formula	space group	system	method	result	lab value
Pd2BaP2	#123	-	CHGNet 0.3.0 (machine-learned potential)	lowest zone-center optical phonon frequency (negative if imaginary) -78.11 cm⁻¹	-
Al3Ag	#123	-	GGA-PBEsol	lowest zone-center optical phonon frequency (negative if imaginary) 75.54 cm⁻¹	-
WMoTe4	P-6m2	+1.6% uniaxial strain along [1-100]	rev-vdW-DF2	lowest zone-center optical phonon frequency (negative if imaginary) 23.81 cm⁻¹	-
hexagonal La2O3	-	-	GGA-PBE	lowest zone-center optical phonon frequency (negative if imaginary) 97.66 cm⁻¹; one-third of the trace of the high-frequency dielectric tensor 4.754; static refractive index n(0) averaged over directions 2.180; double refraction (n_e − n_o) -0.028	electronic permittivity = 4 (refractive index squared), refractive index = 2